DFT results

* gas-phase dissociative electron attachment e⁻ + ZrCpH2 → ZrH2⁻ + Cp: PBE0-D3(BJ)//ωB97X-D3(BJ) (remark: not checked against measurements) thermodynamic energy threshold E_thr at 0 K 3.98 eV
* In-Ga-O in the amorphous phase (In:Ga at. ratio 2:1), O atom (bonded to 2 In and 1 Ga; 3.67 Å from the defect) at an O vacancy (charge +2; the missing O was bonded to 1 In and 2 Ga; nearest metals Ga at 2.1 Å, In at 2.4 Å, Ga at 2.6 Å, In at 3.3 Å and In at 3.3 Å): LAK on r2SCAN geometries (remark: such values missed their lab check; a learned potential made the glass) C_Q(¹⁷O) 3.90 MHz
* F on O's site in amorphous InGaZnO4 (cooled at 270 K/ps), at an O site originally bonded to Ga at 1.87 Å, Zn at 2.03 Å, Zn at 2.05 Å, In at 2.26 Å, Fermi level at the conduction band minimum, against ½F2 and ½O2: HSE06 (relaxed in HSE06) (remark: a learned potential made the glass; not checked against measurements; one site in one model; includes a lasting rearrangement of the glass) defect formation energy, q = +1 -0.68 eV, defect formation energy, q = -1 0.25 eV
* gas-phase reaction BCl2(OSiH3) → BCl(OSiH3) + Cl: a collision-limit estimate on CCSD(T)//PBE0-D3(BJ) (remark: not checked against measurements) log10 of the upper limit to the high-pressure-limit rate constant (s⁻¹) at 200 °C -37.2, log10 of the upper limit to the high-pressure-limit rate constant (s⁻¹) at 300 °C -27.7, log10 of the upper limit to the high-pressure-limit rate constant (s⁻¹) at 400 °C -21.1
* Ge(111), with one H on each top Ge atom, etch step (*Ge)3GeF + F2(g) → (*Ge)2GeF2 + *GeF (F2 breaking the Ge-Ge back bond), 1.25 nm² cell: rev-vdW-DF2//r2SCAN+rVV10 (remark: not checked against measurements) reaction energy from separated reactants to product -5.40 eV
* Gd-doped wurtzite Al0.83Sc0.17N with Gd on 12.5% of cation sites, zero stress, single Al34Sc8Gd6N48 SQS, homogeneous polarization switching via the nonpolar h-BN-like phase: r2SCAN+rVV10 (remark: not checked against measurements) ΔEsw (switching barrier) 163.7 meV per formula unit, relative energy of the reversed state (initial state = 0, dopants not redistributed) -0.6 meV per formula unit
* MgCl2(10-14), reaction Mg* + 2 Cl* + CH3CN(g) → Mg vacancy + MgCl2(CH3CN)(g) at a top Mg atom (originally bonded to 5 Cl), 1.56 nm² cell: rev-vdW-DF2//r2SCAN+rVV10 (remark: not checked against measurements) ΔE_rxn per atom removed (overall reaction) 2.04 eV
* Th2S3-type Ti2O3 [Pnma, No. 62]: RPBE//rev-vdW-DF2 (remark: not checked against measurements) formation free energy at 200 °C including harmonic vibrational contributions, with solid Ti and O2 gas at 1 bar as reference states -2.324 eV per atom, formation free energy at 300 °C including harmonic vibrational contributions, with solid Ti and O2 gas at 1 bar as reference states -2.262 eV per atom, formation free energy at 400 °C including harmonic vibrational contributions, with solid Ti and O2 gas at 1 bar as reference states -2.202 eV per atom